compound & case & functional & formed Si-Ge bond length in the final state (FS) [Å] & formed Cl-Ge bond length in the final state (FS) [Å] \\
\hline
otherwise H-covered Ge(110) & reaction SiH2Cl2(g) → SiH2Cl* + Cl* (dissociative adsorption) at two bonded surface atoms (bare Ge and bare Ge), 1.36 nm² cell & r²SCAN+rVV10 & 2.39 & 2.21 \\